Relaxed structures from a DFT study of Cr on Al's site at the threading mixed (a+c) dislocation in AlN (P63mc)

They can include metastable forms and reference structures, such as a clean host or a free molecule. Learned potentials proposed many of the starting structures, and made any amorphous part.

The defect in the dipole's cell (Al335CrN336, net moment 3 μB), relaxed in r2SCAN:
672
Lattice="18.421 -18.8895 1.8583 18.7425 18.8895 -2.6399 0 0 9.9566" pbc="T T T"
N 22.892 11.657 -1.55
N 16.711 11.743 -1.468
Al 27.486 7.234 -1.412
N 19.831 11.698 -1.428
Al 25.936 9.854 -1.273
N 21.556 14.377 -1.283
N 15.325 14.501 -1.339
N 18.472 14.42 -1.244
Al 24.433 7.208 -1.084
Al 13.501 9.947 -1.145
Al 26.067 4.578 -1.048
Al 15.112 7.207 -0.997
Al 22.874 9.872 -1.004
Al 24.46 12.521 -1.023
N 20.385 17.098 -0.976
N 17.302 17.154 -0.963
Al 18.259 7.215 -0.885
Al 21.367 7.202 -0.913
Al 16.657 9.921 -0.939
Al 19.787 9.895 -0.893
Al 15.148 12.656 -0.921
Al 27.891 2.028 -0.774
Al 16.835 4.516 -0.797
Al 19.958 4.518 -0.77
Al 23.036 4.519 -0.844
Al 18.302 12.601 -0.793
Al 21.405 12.57 -0.825
Al 31.402 1.246 -0.674
Al 24.846 1.848 -0.677
Al 34.49 0.985 -0.643
Al 18.681 1.818 -0.578
Al 21.769 1.818 -0.604
Al 16.961 15.334 -0.592
Al 20.069 15.284 -0.576
Al 29.578 -0.492 -0.528
Al 23.588 -0.881 -0.385
Al 26.66 -0.805 -0.393
N 31.872 4.675 -0.306
Al 18.899 18.009 -0.274
Al 9.439 0.452 -0.073
Al 33.412 3.703 -0.095
N 30.46 -4.244 -0.007
N 7.096 4.416 -0.014
Al 28.643 -3.445 0.082
Al 6.549 0.777 0.053
Al 3.492 0.866 0.061
Al 27.189 -6.241 0.183
Al 13.179 -3.684 0.234
N 28.98 4.641 0.325
N 8.837 7.104 0.305
Al 5.43 3.537 0.388
Al 30.376 -6.123 0.546
N 10.376 4.274 0.482
N 27.438 7.249 0.468
N 10.409 9.923 0.461
N 8.716 -4.67 0.63
Al 8.621 3.435 0.602
N 25.897 9.88 0.611
Al 11.768 -6.376 0.707
Al 30.55 3.874 0.727
Al 7.197 6.21 0.702
N 11.967 7.122 0.658
N 7.171 -7.278 0.788
N 26.053 4.557 0.832
N 24.413 7.21 0.803
N 13.522 9.951 0.772
N 32.641 -1.582 0.918
Al 29.016 6.399 0.883
N 15.127 7.196 0.916
N 22.85 9.888 0.888
N 24.411 12.559 0.864
Al 10.256 -9.023 0.974
Al 10.272 -3.881 0.997
N 13.679 4.414 0.966
N 23.045 4.506 1.048
Al 10.364 6.128 1.046
N 18.269 7.209 1.019
N 21.365 7.2 0.983
Al 27.471 9.005 1.037
N 16.665 9.926 0.968
N 19.779 9.905 1.007
N 15.158 12.671 0.986
Al 32.24 -3.412 1.096
N 27.94 1.951 1.11
N 16.855 4.496 1.111
N 19.975 4.505 1.13
N 18.286 12.621 1.11
N 21.372 12.596 1.071
Al 8.743 -6.418 1.2
N 5.819 -4.577 1.163
N 31.424 1.382 1.223
N 24.873 1.821 1.222
Al 11.938 8.978 1.202
N 29.556 -0.534 1.345
N 34.497 1.032 1.263
N 12.501 1.612 1.33
N 15.607 1.763 1.315
N 18.703 1.8 1.324
N 21.792 1.8 1.297
Al 25.981 6.345 1.305
N 20.016 15.319 1.324
N 16.912 15.357 1.311
Al 27.621 3.742 1.387
Al 13.556 6.261 1.421
Al 24.407 8.984 1.368
Al 13.519 11.787 1.37
N 7.792 -1.971 1.496
N 20.525 -0.909 1.532
N 23.607 -0.902 1.515
N 26.67 -0.84 1.5
Al 12.162 3.44 1.543
Al 22.928 6.304 1.542
Al 15.076 9.025 1.465
Al 22.909 11.652 1.538
N 4.722 -1.837 1.603
N 11.319 -1.332 1.632
N 14.352 -0.996 1.635
N 17.44 -0.92 1.569
Al 34.262 -0.8 1.613
Al 24.615 3.63 1.638
Al 16.714 6.316 1.599
Al 19.839 6.311 1.634
Al 18.221 9.013 1.584
Al 21.331 8.989 1.553
Al 16.694 11.726 1.602
N 18.851 18.049 1.624
N 22.322 -14.388 1.711
N 19.205 -14.34 1.726
Al 7.381 -3.752 1.725
N 22.344 -3.619 1.732
Al 15.322 3.583 1.719
Al 19.828 11.687 1.651
Al 15.264 14.458 1.701
N 19.244 -3.616 1.754
N 25.476 -3.593 1.792
Al 31.316 -0.515 1.754
N 9.412 0.484 1.79
Al 18.451 3.613 1.776
Al 21.55 3.61 1.751
N 33.387 3.781 1.775
Al 18.443 14.392 1.828
Al 21.54 14.355 1.8
Al 18.836 -17.98 1.945
N 16.151 -14.272 1.883
N 20.932 -11.687 1.872
N 24.08 -11.735 1.932
N 22.549 -9.02 1.935
N 20.939 -6.318 1.876
N 24.065 -6.322 1.914
N 16.175 -3.636 1.864
N 6.558 0.816 1.943
Al 23.375 0.916 1.936
Al 26.476 0.994 1.872
Al 29.577 1.378 1.908
N 17.835 -11.646 1.971
N 19.43 -8.993 1.959
N 17.843 -6.31 1.961
Al 4.391 -3.646 1.978
N 28.674 -3.48 1.984
Al 14.128 0.834 2.011
N 3.509 0.895 1.96
Al 17.198 0.897 1.991
Al 20.284 0.905 1.974
Al 33.036 2 2.03
N 16.343 -8.981 2.13
N 25.695 -9.026 2.058
N 27.217 -6.263 2.09
N 13.153 -3.76 2.101
Al 17.28 17.118 2.11
Al 20.358 17.071 2.1
Al 20.73 -15.298 2.213
N 14.768 -11.61 2.245
N 14.779 -6.343 2.184
Al 19.019 -1.804 2.209
Al 22.103 -1.801 2.182
Al 25.196 -1.764 2.19
Al 28.295 -1.632 2.186
Al 11.172 0.522 2.177
Al 17.662 -15.26 2.293
Al 15.948 -1.826 2.283
Al 9.485 -1.487 2.331
Al 6.34 -1.02 2.277
Al 3.238 -0.926 2.333
N 5.452 3.572 2.295
Al 19.373 -12.582 2.45
Al 22.474 -12.617 2.424
N 13.268 -8.976 2.447
Al 20.815 -4.508 2.376
Al 23.934 -4.498 2.396
Al 12.899 -1.97 2.395
Al 20.983 -9.903 2.512
Al 19.406 -7.2 2.524
Al 22.507 -7.212 2.494
N 30.41 -6.128 2.47
Al 17.741 -4.507 2.453
Al 27.112 -4.415 2.529
N 8.634 3.437 2.492
N 30.415 3.708 2.497
Al 16.318 -12.538 2.639
Al 17.901 -9.88 2.618
Al 24.106 -9.929 2.556
Al 25.647 -7.194 2.599
N 11.716 -6.345 2.586
Al 8.19 1.593 2.649
N 7.225 6.227 2.612
N 11.726 -11.601 2.665
Al 16.345 -7.204 2.692
Al 14.719 -4.553 2.653
Al 5.108 1.742 2.655
Al 2.025 1.8 2.658
Al 27.248 -9.942 2.752
N 10.145 -3.664 2.768
Al 31.96 4.606 2.807
N 28.958 6.361 2.764
Al 14.841 -9.857 2.878
N 10.206 -8.999 2.855
Al 28.799 -7.113 2.86
N 27.424 8.98 2.921
Al 13.296 -12.486 3.036
Al 13.297 -7.211 3.009
N 32.173 -3.435 2.983
Al 7.099 4.376 3.048
N 10.42 6.129 2.968
N 8.688 -6.365 3.079
Al 11.704 -4.557 3.101
Al 30.441 -4.299 3.083
N 11.973 8.967 3.119
N 25.928 6.312 3.192
Al 11.789 -9.857 3.263
N 27.523 3.669 3.252
N 13.584 6.246 3.332
N 24.37 8.967 3.257
N 13.541 11.8 3.288
Al 10.263 -7.251 3.448
N 12.143 3.451 3.435
Al 29.09 4.617 3.442
N 22.888 6.28 3.437
Al 8.808 7.092 3.366
N 15.093 9.025 3.376
N 21.312 8.983 3.449
N 22.892 11.657 3.428
N 34.22 -0.769 3.504
N 24.551 3.59 3.53
N 16.71 6.303 3.505
N 19.815 6.295 3.535
N 18.219 9.014 3.487
Al 10.378 9.918 3.524
N 16.706 11.747 3.511
N 7.281 -3.667 3.591
N 31.293 -0.536 3.626
N 15.3 3.562 3.626
Al 10.422 4.301 3.568
Al 27.486 7.234 3.566
N 19.83 11.699 3.551
N 15.301 14.512 3.624
Al 8.835 -4.628 3.747
N 18.417 3.588 3.68
N 21.502 3.579 3.65
Al 11.949 7.132 3.718
Al 25.936 9.854 3.705
N 18.467 14.42 3.732
N 21.554 14.377 3.695
N 18.851 -17.949 3.846
N 23.325 0.878 3.837
N 26.426 0.95 3.775
N 29.532 1.318 3.798
Al 13.498 9.951 3.835
Al 7.218 -7.26 3.885
N 4.322 -3.601 3.87
N 14.101 0.799 3.906
N 17.162 0.864 3.891
N 20.239 0.872 3.875
N 33.021 2.046 3.91
Al 26.067 4.578 3.93
Al 24.433 7.208 3.894
Al 32.628 -1.665 3.981
Al 13.656 4.456 4.027
Al 15.111 7.208 3.981
Al 16.654 9.923 4.039
Al 22.873 9.873 3.975
Al 24.459 12.521 3.955
N 20.383 17.098 4.002
N 17.298 17.155 4.014
N 20.747 -15.271 4.115
N 18.976 -1.837 4.108
N 22.062 -1.835 4.083
N 25.158 -1.802 4.091
N 28.246 -1.689 4.079
N 11.154 0.553 4.052
Al 23.035 4.519 4.134
Al 18.259 7.215 4.094
Al 21.366 7.202 4.065
Al 19.786 9.896 4.085
Al 15.139 12.662 4.052
N 17.667 -15.228 4.188
N 15.906 -1.864 4.179
N 9.427 -1.382 4.233
N 6.281 -0.966 4.18
N 3.182 -0.881 4.234
Al 27.889 2.027 4.204
Al 16.834 4.516 4.181
Al 19.957 4.518 4.208
Al 18.3 12.602 4.186
Al 21.405 12.57 4.153
N 19.372 -12.562 4.346
N 22.486 -12.595 4.327
Al 5.831 -4.599 4.26
N 17.698 -4.536 4.347
N 20.782 -4.531 4.276
N 23.909 -4.522 4.302
N 12.88 -2.025 4.274
Al 34.483 0.98 4.333
Al 31.399 1.24 4.305
Al 24.844 1.849 4.301
N 20.977 -9.896 4.412
N 19.38 -7.21 4.42
N 22.496 -7.22 4.398
N 27.089 -4.452 4.436
Al 12.502 1.677 4.4
Al 15.59 1.793 4.389
Al 18.681 1.819 4.4
Al 21.768 1.818 4.375
Al 16.96 15.335 4.384
Al 20.068 15.284 4.401
N 16.302 -12.514 4.526
N 17.879 -9.873 4.51
N 24.116 -9.925 4.464
N 25.653 -7.208 4.512
N 14.657 -4.589 4.537
Al 29.568 -0.498 4.455
N 8.139 1.656 4.54
Al 17.366 -17.039 4.573
N 16.302 -7.217 4.581
Al 7.739 -2.045 4.595
Al 17.423 -0.896 4.646
Al 20.503 -0.891 4.609
Al 23.584 -0.88 4.594
Al 26.651 -0.803 4.583
N 1.98 1.842 4.558
N 5.066 1.788 4.554
N 27.274 -9.953 4.669
Al 4.691 -1.87 4.68
Al 11.289 -1.213 4.727
Al 14.339 -0.954 4.711
N 31.872 4.675 4.673
Al 18.899 18.01 4.705
Al 19.243 -14.373 4.808
Al 22.344 -14.418 4.785
N 14.802 -9.863 4.764
N 28.826 -7.135 4.779
Al 19.23 -3.598 4.833
Al 22.32 -3.601 4.806
N 13.252 -12.503 4.914
N 13.24 -7.238 4.893
Al 16.173 -3.609 4.949
Al 25.441 -3.568 4.861
Al 9.439 0.452 4.905
Al 33.412 3.701 4.882
Al 16.211 -14.312 4.975
Al 20.946 -11.7 4.95
Al 24.075 -11.747 5
Al 19.441 -8.991 5.04
Al 22.544 -9.017 5.009
Al 17.849 -6.297 5.045
Al 20.931 -6.306 4.953
Al 24.045 -6.306 4.987
N 11.62 -4.636 4.97
N 30.346 -4.29 4.97
Al 6.549 0.777 5.031
Al 3.49 0.866 5.039
N 7.096 4.416 4.964
Al 17.87 -11.661 5.058
N 11.741 -9.88 5.145
Al 25.674 -9.025 5.125
Al 28.6 -3.457 5.067
Al 16.371 -8.98 5.219
Al 27.183 -6.242 5.158
Al 13.179 -3.684 5.212
Al 14.824 -11.632 5.338
N 10.205 -7.282 5.327
Al 14.8 -6.323 5.278
N 28.979 4.642 5.303
N 8.837 7.104 5.284
Al 5.43 3.537 5.366
N 27.438 7.249 5.446
N 10.405 9.923 5.442
Al 13.312 -8.988 5.541
Al 30.344 -6.123 5.53
N 10.376 4.274 5.461
N 8.716 -4.67 5.608
Al 8.62 3.435 5.581
N 11.967 7.123 5.636
N 25.897 9.88 5.59
Al 11.768 -6.376 5.685
Al 30.55 3.875 5.704
Al 7.196 6.209 5.68
Al 11.787 -11.628 5.763
N 7.17 -7.278 5.766
N 26.052 4.558 5.81
N 24.413 7.21 5.781
N 13.524 9.954 5.752
N 24.411 12.559 5.842
N 32.632 -1.588 5.897
N 13.678 4.414 5.944
Al 29.016 6.4 5.862
N 15.127 7.196 5.894
N 16.665 9.927 5.946
N 22.85 9.888 5.867
Al 10.256 -9.023 5.952
Al 10.271 -3.881 5.976
N 23.044 4.507 6.026
Al 10.364 6.129 6.024
N 18.269 7.209 5.997
N 21.364 7.2 5.961
Al 27.471 9.006 6.016
N 19.779 9.905 5.985
N 21.373 12.596 6.05
N 15.164 12.682 5.962
N 5.818 -4.577 6.141
Al 32.264 -3.4 6.136
N 27.937 1.953 6.088
N 16.855 4.496 6.089
N 19.974 4.505 6.109
N 18.29 12.621 6.088
Al 8.743 -6.418 6.178
N 34.494 1.033 6.238
N 31.422 1.38 6.201
N 24.869 1.824 6.2
Al 11.939 8.981 6.179
N 29.547 -0.535 6.328
N 12.501 1.612 6.308
N 15.607 1.763 6.293
N 18.702 1.8 6.302
N 21.79 1.801 6.276
Al 25.981 6.345 6.283
Al 24.408 8.984 6.346
Al 13.524 11.796 6.349
N 20.024 15.32 6.302
N 16.935 15.36 6.288
Al 27.621 3.743 6.364
Al 13.556 6.262 6.399
Al 15.077 9.026 6.443
N 17.322 -16.998 6.47
N 7.791 -1.971 6.474
N 17.439 -0.92 6.547
N 20.522 -0.909 6.51
N 23.6 -0.9 6.493
N 26.651 -0.828 6.475
Al 12.162 3.441 6.521
Al 22.927 6.305 6.52
Al 21.332 8.989 6.531
Al 22.91 11.651 6.517
N 4.721 -1.837 6.581
N 11.319 -1.332 6.61
N 14.352 -0.996 6.614
Al 34.262 -0.797 6.589
Al 24.614 3.632 6.617
Al 16.714 6.316 6.577
Al 19.839 6.311 6.613
Al 18.222 9.013 6.562
Al 16.696 11.726 6.579
Al 19.83 11.686 6.63
N 18.857 18.051 6.602
N 22.322 -14.389 6.689
N 19.204 -14.341 6.704
Al 7.38 -3.752 6.703
N 19.241 -3.616 6.733
N 22.334 -3.62 6.711
Al 31.309 -0.513 6.732
Al 15.322 3.583 6.697
Al 21.549 3.61 6.73
Al 15.309 14.456 6.711
N 16.174 -3.636 6.842
N 25.446 -3.594 6.767
N 9.412 0.484 6.768
Al 18.451 3.613 6.754
N 33.387 3.781 6.753
Al 18.456 14.392 6.808
Al 21.545 14.355 6.779
Al 18.833 -17.982 6.923
N 16.15 -14.273 6.861
N 20.931 -11.688 6.851
N 24.08 -11.736 6.91
N 17.834 -11.647 6.949
N 19.43 -8.993 6.937
N 22.548 -9.021 6.913
N 17.842 -6.31 6.94
N 20.937 -6.319 6.854
N 24.06 -6.323 6.893
N 28.545 -3.449 6.927
N 6.557 0.816 6.921
N 3.509 0.895 6.938
Al 23.373 0.917 6.914
Al 26.471 1 6.851
Al 29.575 1.38 6.886
N 25.693 -9.027 7.036
Al 4.39 -3.646 6.956
Al 14.128 0.834 6.989
Al 17.198 0.897 6.97
Al 20.283 0.905 6.952
Al 33.035 2 7.008
N 16.343 -8.982 7.108
N 27.206 -6.261 7.069
N 13.153 -3.76 7.079
Al 17.289 17.12 7.09
Al 20.363 17.071 7.078
Al 20.73 -15.299 7.191
N 14.768 -11.61 7.223
N 14.779 -6.343 7.162
Al 19.017 -1.804 7.187
Al 22.099 -1.802 7.16
Al 25.187 -1.764 7.166
Al 28.264 -1.625 7.157
Al 11.172 0.522 7.155
Al 17.661 -15.261 7.271
Al 15.947 -1.826 7.261
Al 9.484 -1.487 7.309
Al 6.34 -1.02 7.255
Al 3.237 -0.926 7.311
N 5.452 3.572 7.273
Al 19.373 -12.583 7.428
Al 22.474 -12.618 7.403
N 13.268 -8.976 7.425
Al 17.739 -4.508 7.432
Al 20.81 -4.508 7.355
Al 23.92 -4.499 7.375
Al 12.899 -1.97 7.373
Al 20.983 -9.904 7.49
Al 24.105 -9.93 7.535
Al 19.404 -7.201 7.503
Al 22.504 -7.213 7.473
N 30.402 -6.151 7.453
Al 27.076 -4.41 7.51
N 8.634 3.438 7.471
N 30.416 3.708 7.474
Al 16.318 -12.539 7.618
N 11.726 -11.6 7.643
Al 17.9 -9.881 7.596
Al 25.642 -7.196 7.576
N 11.716 -6.345 7.564
Al 14.719 -4.553 7.631
Al 8.19 1.594 7.627
Al 5.108 1.742 7.633
Al 2.025 1.8 7.636
N 7.225 6.228 7.59
Al 27.246 -9.943 7.731
Al 16.345 -7.205 7.67
N 10.145 -3.664 7.746
N 28.958 6.361 7.742
N 10.206 -8.999 7.833
Al 28.788 -7.113 7.844
Al 31.96 4.605 7.785
Al 14.841 -9.857 7.856
N 10.42 6.129 7.947
N 27.424 8.98 7.899
Al 13.297 -12.486 8.014
Al 13.297 -7.211 7.987
Cr 30.41 -4.215 7.998
N 32.247 -3.401 8.032
Al 7.099 4.377 8.026
N 8.689 -6.365 8.057
Al 11.704 -4.557 8.08
N 11.975 8.968 8.096
Al 11.789 -9.857 8.241
N 27.524 3.669 8.23
N 25.929 6.311 8.17
N 24.37 8.967 8.235
N 13.584 6.246 8.31
Al 8.809 7.093 8.344
N 13.555 11.796 8.265
Al 10.263 -7.251 8.426
N 12.143 3.451 8.413
Al 29.09 4.617 8.42
N 22.888 6.28 8.415
N 15.095 9.023 8.354
N 21.313 8.982 8.427
N 34.236 -0.758 8.481
N 24.552 3.59 8.509
Al 10.422 4.301 8.546
N 16.71 6.302 8.483
N 19.815 6.294 8.513
N 18.221 9.012 8.466
Al 10.382 9.92 8.503
N 7.282 -3.667 8.569
N 31.303 -0.53 8.602
N 15.3 3.562 8.604
N 21.503 3.578 8.629
Al 8.835 -4.628 8.725
N 18.417 3.588 8.658
Al 11.949 7.132 8.696
N 18.85 -17.949 8.824
N 4.325 -3.601 8.848
N 23.327 0.878 8.816
N 26.43 0.949 8.755
N 29.535 1.321 8.776
Al 7.219 -7.26 8.863
N 14.101 0.799 8.884
N 17.162 0.864 8.869
N 20.24 0.871 8.854
N 33.025 2.048 8.889
Al 32.652 -1.638 8.976
N 11.154 0.553 9.03
Al 13.656 4.456 9.005
N 20.746 -15.271 9.093
N 18.978 -1.837 9.086
N 22.065 -1.835 9.062
N 25.165 -1.802 9.07
N 28.26 -1.688 9.061
N 17.666 -15.228 9.166
Al 5.833 -4.6 9.239
N 15.907 -1.864 9.158
N 9.427 -1.382 9.212
N 6.283 -0.966 9.158
N 3.185 -0.88 9.212
N 19.372 -12.562 9.325
N 22.486 -12.595 9.306
N 17.698 -4.536 9.325
N 20.785 -4.53 9.256
N 23.917 -4.52 9.284
N 12.88 -2.024 9.252
N 20.978 -9.895 9.39
N 24.117 -9.924 9.443
N 19.38 -7.209 9.399
N 22.498 -7.219 9.377
N 27.113 -4.443 9.435
Al 12.502 1.677 9.378
Al 15.591 1.793 9.368
N 16.302 -12.514 9.504
N 17.879 -9.873 9.488
N 25.658 -7.206 9.49
N 14.658 -4.589 9.515
N 8.139 1.657 9.518
N 1.982 1.843 9.536
N 5.067 1.789 9.533
Al 17.366 -17.039 9.55
N 27.277 -9.95 9.648
N 16.302 -7.217 9.559
Al 7.739 -2.045 9.573
Al 17.424 -0.896 9.625
Al 20.505 -0.891 9.588
N 14.802 -9.863 9.742
Al 4.693 -1.87 9.658
Al 11.289 -1.213 9.705
Al 14.339 -0.954 9.689
Al 19.243 -14.373 9.786
Al 22.344 -14.417 9.763
N 28.838 -7.123 9.764
Al 19.231 -3.598 9.812
Al 22.324 -3.601 9.786
Al 25.452 -3.564 9.843
N 13.252 -12.503 9.892
Al 20.947 -11.7 9.929
N 13.24 -7.238 9.871
Al 20.932 -6.305 9.932
N 11.62 -4.636 9.948
Al 16.174 -3.609 9.928
Al 16.211 -14.312 9.954
Al 17.87 -11.661 10.036
Al 24.075 -11.747 9.979
Al 19.441 -8.991 10.018
Al 22.544 -9.017 9.988
Al 17.849 -6.297 10.023
Al 24.048 -6.306 9.966
N 11.741 -9.88 10.123
Al 25.676 -9.024 10.104
Al 16.371 -8.98 10.197
Al 14.824 -11.632 10.317
N 10.205 -7.282 10.306
Al 14.8 -6.323 10.256
Al 13.312 -8.988 10.519
Al 11.787 -11.628 10.742
N 17.326 -16.996 11.448
